Computed values

DFT (r2SCAN) run on Sr3ZnAl4 (Pmmn, no. 59) finished: ε′(633 nm) = 2.2, ε2 at 633 nm = 23
DFT (r2SCAN) run on Sc6Fe2Ga (Immm, no. 71) finished: first-neighbor distance r(Fe–Fe) = 2.17 angstrom, first-neighbor distance r(Sc–Fe) = 2.62 angstrom, first-neighbor distance r(Sc–Ga) = 2.85 angstrom
DFT (r2SCAN) run on Ti9C2O4 (P-3c1) finished: electronic density of states at the Fermi level N(EF) = 0.45 per eV per atom
DFT (r2SCAN) run on VCrAl (I4mm, no. 107) finished: V 3d orbital occupancy per atom = 3.9, occupied V 3d band center relative to the valence band maximum = -1.66 eV, Cr 3d orbital occupancy per atom = 5.2, occupied Cr 3d band center relative to the valence band maximum = -1.96 eV, Al 3p orbital occupancy per atom = 2.4, occupied Al 3p band center relative to the valence band maximum = -3.15 eV